With HSE06 hybrid DFT, we obtain for TlGaUCl₆ in P3̄1c, #163 a size of the largest magnetic moment inside any uranium atomic sphere of 1.88 μ_B.
Calculations on SrAlNbO₅ in C2/c, #15 with r2SCAN meta-GGA yield an E_f of -3.22 eV per atom.
Calculations on Zr₅Te in C2/m, #12 with r2SCAN meta-GGA yield an elastic modulus c44 of 43.0 GPa, an elastic modulus c55 of 38.0 GPa, an elastic modulus c66 of 53.4 GPa, an elastic modulus c15 of -17.8 GPa, an elastic modulus c25 of 13.2 GPa and an elastic modulus c35 of 7.8 GPa.
Calculations on Cr4GaAl in P4/mmm with r2SCAN meta-GGA yield a worst-axis ρ_0λ of 197 ×10⁻¹⁶ Ω m² and a charge-current spin polarization P_j of -35 %.
Calculations on Pd₂ZrSn in Fm3̄m, #225 with r2SCAN meta-GGA yield a mean Bader atomic volume of palladium of 19.3 Å3, a mean Bader atomic volume of zirconium of 13.7 Å3 and a mean Bader atomic volume of tin of 19.3 Å3.
With r2SCAN meta-GGA, we obtain for ZrAgIn in P-6m2 a shortest Ag–In bond length of 2.73 Å, a shortest Zr–Ag bond length of 3.04 Å and a shortest Zr–In bond length of 3.13 Å.
With r2SCAN meta-GGA, we obtain for NiRuS₄ in P2₁/c, #14 a cell volume per atom of 15.1 Å3/atom.
With r2SCAN meta-GGA, we obtain for VRuIr₆ in P4/mmm, #123 a cell volume per atom of 13.9 Å3/atom.